Computed values

substitutional nitrogen impurity (N_O) in amorphous In-Ga-Zn-O of composition In:Ga:Zn = 4:1:1, charge 0, with N bonded to Ga at 2.05 Å, In at 2.15 Å, In at 2.22 Å, In at 2.35 Å
functional: DFT-r2SCAN
remark: a learned potential made the glass
Bader charge on that N atom: -1.21 e

amorphous Si3N4 (NH2: 4.3 nm⁻², NH: 4.3 nm⁻²), F atom (bonded to W; one of 5 alike) of intact adsorbed WF6, at a coverage of 0.86/nm²
functional: PBEsol ΔSCF on r2SCAN+rVV10 geometries
remark: its lab check passed, but had no case like this; one small patch, and a learned potential made the glass; the surface is metastable, as it has a lower form; partly dissociated, with a bond stretched by over 18%; less sure, as electrons probably drifted into a level that the hole pulls down
F 1s BE (vs. E_vac of the adsorbate-free surface, one-point calibration to experiment): 689.10 eV

a-InGaZnO (In:Ga:Zn = 1:1:2), O atom (bonded to 1 Ga and 2 Zn; 3.30 Å from the defect) at an O vacancy holding one H (charge +1; as H on metal; the missing O was bonded to 1 In, 1 Ga and 2 Zn; nearest metals Zn at 1.9 Å, Zn at 1.9 Å, In at 2.3 Å, Ga at 2.9 Å and Ga at 3.6 Å)
functional: HSE06 on r2SCAN geometries
remark: such values missed their lab check; a learned potential made the glass
¹⁷O NMR quadrupolar coupling parameter C_Q: -3.82 MHz

B at the symmetric Σ3 (111)[1-10] tilt GB in body-centered cubic Mo, interstitial, 5.82 solute atoms/nm²
functional: PBEsol + Landauer transport
remark: the same calculation in r2SCAN missed its lab check on pure metals' clean boundaries
impurity-induced excess boundary resistance (resistance × area): -0.005 fΩ m²
resistance–area product (RA): 0.765 fΩ m²
R̄: 48.9 %
specific Landauer conductance (per unit area): 0.6388 ×10¹⁵ S/m²

amorphous form of InGaZnO4, O atom (bonded to 1 Ga and 2 Zn; 3.16 Å from the defect) at interstitial H (charge +1; as a hydroxyl; nearest metals Ga at 2.4 Å, Zn at 2.6 Å, Ga at 2.6 Å, Ga at 3.1 Å and Zn at 3.1 Å)
functional: DFT-r2SCAN
remark: such values missed their lab check; a learned potential made the glass
¹⁷O NMR quadrupolar coupling parameter C_Q: 4.65 MHz
electric-field-gradient (EFG) asymmetry η: 0.08

H/Si0.5Ge0.5(100)-(2×1) with two H per dimer, one on each atom, O atom (bonded to 2 Si of the surface) of reacted MoO2Cl2 (split into Cl2HMoO (with H from the slab, on Ge) and O (on Si)), at a coverage of 0.82/nm²
functional: PBEsol ΔSCF on r2SCAN+rVV10 geometries
remark: not checked against measurements; one random arrangement of the alloy; other products may be lower
O 1s BE shift (reference: O attached to Mo in MoO2Cl2 vapor): -2.68 eV

NiAs-type LaI, cell and coordinates from the r²SCAN meta-GGA
functional: LAK + Boltzmann transport with a constant mean free path
remark: the same calculation in r2SCAN missed its lab check; the structure isn't fully relaxed; without dispersion, so weakly bound layers or chains may lie too far apart; so anisotropic that a polycrystal's value can lie far from the mean
apparent carrier concentration from the magnitude of the mean Hall coefficient at 295 K: 0.834 ×10²² cm⁻³
Hall mobility per nm of mean free path at 295 K: 2.04 cm2/V·s

clean Si(001)-(2×1) surface, reaction BH3(g) → BH2* + H* (dissociative adsorption; BH2 goes to the C atom and H to the Si atom) at the two atoms of one dimer (bare Si and bare C), 2.36 nm² simulation cell
functional: r2SCAN+rVV10
new B-C bond length in the product: 1.56 angstrom
new H-Si bond length in the product: 1.51 angstrom